DFT results

When tetragonal Mn2FeIn (space group P4/mmm) is calculated with r²SCAN (remark: doubtful: it relaxed to a cell whose proportions differ from the given one's by over 8%), the B_0 is 79 GPa.
We ran HSE on orthorhombic BaMgS2 (space group Cmcm) and found that its lowest optical-branch frequency at the BZ center (negative for an imaginary mode) is -43.04 cm^-1.